Computed values

ordered Mg$_{0.4}$Zn$_{0.6}$O(1 0 0) slab (space group No. 12), slab thickness = 10.2 Å by DFT (PBE) -> electron affinity (EA) 3.98 eV
GaNbO$_{4}$(1 1 0) slab (space group No. 12), slab thickness = 10.8 Å by r2SCAN meta-GGA -> electron affinity (EA) 3.65 eV